Computed values

| Compound | Symmetry | Case | Method | Remark | Surface formation energy [J/m²] |
|---|---|---|---|---|---|
| Cu2GeSe2Te(010) surface | Imm2, orthorhombic | slab thickness = 11.9 Å | DFT-r2SCAN | - | 0.34 |
| TaPd8(100) surface | I4/mmm, tetragonal | slab thickness = 16.5 Å | DFT-HSE06 | doubtful: it includes the strain energy of another functional's geometry | 1.78 |
| FeAs4(001) surface | C2/m, monoclinic | slab thickness = 9.3 Å | DFT-PBEsol | - | 1.26 |
| Mg4FeRh5(101) surface | P4/mmm, tetragonal | slab thickness = 9.0 Å | DFT-r2SCAN | - | 2.03 |
| In2Al3P5(100) surface | C2, monoclinic | slab thickness = 4.4 Å | DFT-r2SCAN | - | 1.38 |
| Ba2MgH6 | Fm-3m | (111) surface, 13.8 Å film | rev-vdW-DF2 | doubtful: it includes the strain energy of another functional's geometry | 0.41 |
| SrHfP2(11-20) surface | R3m, rhombohedral | slab thickness = 11.5 Å | SCAN+rVV10 | doubtful: it includes the strain energy of another functional's geometry | 1.07 |
| Ta3Nb3Pt2(10-10) surface | R32, rhombohedral | slab thickness = 6.3 Å | DFT-r2SCAN | - | 2.69 |